Simulation summary

When Ag2ZnF8 (space group P4/mcc) is calculated with DFT-r2SCAN, the rate of change of the band gap with pressure is -14.7 meV/GPa, the theoretical band-gap deformation potential dE_g/d ln V is 0.57 eV, the theoretical hydrostatic deformation potential of the lowest direct gap (dE/d ln V) is 0.57 eV and the incompressibility K is 38.9 GPa.